DFT (LDA) gives ZnGaAlO4 in Imma (+4.5% biaxial strain in the (100) plane) an average volume per atom of 10.3 Å^3/atom.
DFT-PBEsol gives AsIn₆P₅ in Pm (+3% biaxial strain in the (001) plane) an average volume per atom of 26.9 Å^3/atom.
DFT-PBEsol predicts that Li4In2SbAs in P4/mmm has an average volume per atom of 18.6 Å^3/atom.
AM05 predicts that lithium sodium copper selenide (LiNa₂CuSe₂) in P6̄m2 has an average volume per atom of 20.1 Å^3/atom.